Calculated properties

formula; space group; case; functional; remark; result; experimental value
Ca4Cd4SiGe3; I4mm; -; DFT-PBEsol; -; K0 55 GPa; -
In4GaAlN6; P3m1; -; DFT-PBEsol; doubtful: the gap is so narrow that the bands may be inverted; me* 0.05 mₑ; -
CaFeCoP2; I-4m2; lattice fixed to that of BaFeCoP2; DFT-r2SCAN; -; density of states within about 0.2 eV of the Fermi energy 0.409 states/eV per atom; -
AsSeCl; P3m1; at a pressure of 3 GPa; HSE06+D3; -; "lattice parameter a 3.637 Å; c-axis lattice parameter 5.774 Å; density 4.755 g/cm³; mean nearest-neighbor separation 2.589 Å; minimum first-shell coordination distance d_min of Se 2.545 Å; longest Se bond length in the first coordination shell 2.545 Å"; -
Mg3ZnAl3Ge2; P-62m; -; DFT-PBEsol; -; mean atomic volume 17.9 Å^3/atom; -
LaLuFe2O6; R32; -; PBEsol+SOC; -; "density of states within about 0.4 eV of the Fermi energy 0.618 states/eV per atom; largest atomic spin magnetic moment 3.101 μB; maximum on-site orbital magnetic moment (absolute value) 0.066 μB"; -
ordered WSe1.5Te0.5; P3m1; -; rVV10; -; minimum optical phonon frequency ω_min at the Γ point (imaginary modes negative) 20.88 cm^-1; -
HfSnSe; P4/nmm; -; DFT-PBEsol; -; "Voigt–Reuss–Hill shear modulus 55.89 GPa; VRH-averaged elastic modulus E 143.1 GPa; elastic stiffness c11 173.0 GPa; elastic stiffness c12 87.86 GPa; elastic stiffness c13 55.39 GPa; elastic stiffness c33 234.6 GPa"; -
PtPdIn; C2/m; -; DFT-PBEsol; -; K0 179 GPa; -
Si2Ge3C; Imm2; +1.5% shear strain between [010] and [100]; GFN1-xTB (tight binding); -; minimum optical phonon frequency ω_min at the Γ point (imaginary modes negative) 72.93 cm^-1; -
Ti2WNi; Immm; -; r2SCAN+rVV10; -; mean atomic volume 14.4 Å^3/atom; -
NbPt3; Pm-3m; ε_biax = -0.5% in the (001) plane; DFT-r2SCAN; -; "density 18.02 g/cm³; mean nearest-neighbor separation 2.796 Å; minimum first-shell coordination distance d_min of Nb 2.796 Å; longest Nb bond length in the first coordination shell 2.811 Å; (001) out-of-plane strain 0.614 %"; -
ZnLaPtAu; R3m; -; BEEF-vdW; -; mean atomic volume 22.3 Å^3/atom; -
YCuZnAl2; I4mm; -; DFT-PBEsol; -; resistivity ρ at 300 K 10.4 μΩ-cm; -
VSeCl; C2/m; lattice fixed to that of VSCl; DFT-PBEsol; -; "density of states within about 0.2 eV of the Fermi energy 0.566 states/eV per atom; electron spin polarization in an energy window around EF -15.06 %; largest atomic spin magnetic moment 0.381 μB"; -
GaSe; Fm-3m; -; v2-sregTM; -; calculated band gap Eg 0.00 eV; GaSe (hexagonal layered): band gap 2.03 eV (direct)
In3GaAs3Sb; R3m; -; DFT-HSE06; doubtful: it includes the strain energy of another functional's geometry; formation energy from the elements -0.34 eV per atom; -
CaAg2Si2; I4/mmm; -; HSEsol; -; calculated band gap Eg 0.00 eV; -
Sr6HfO8; Fm-3m; -; DFT-HSE06; -; minimum optical phonon frequency ω_min at the Γ point (imaginary modes negative) 69.30 cm^-1; -
Heusler NbCo2Al; Fm-3m; under +1.5% shear between [001] and [110]; PET-OMat-S (machine-learned potential); -; minimum optical phonon frequency ω_min at the Γ point (imaginary modes negative) 200.2 cm^-1; -
Cs2AuCl; R3m; -; DFT-r2SCAN; -; formation energy from the elements -1.25 eV per atom; -
Ta4GeSn3; Cm; -; DFT-PBEsol; -; mean atomic volume 18.9 Å^3/atom; -
In5N4P; R3m; -; DFT-HSE06; -; formation energy from the elements 0.12 eV per atom; -
BaMgB2O5; C2; -0.5% biaxial strain in the (100) plane; DFT-PBEsol; -; mean atomic volume 12.9 Å^3/atom; -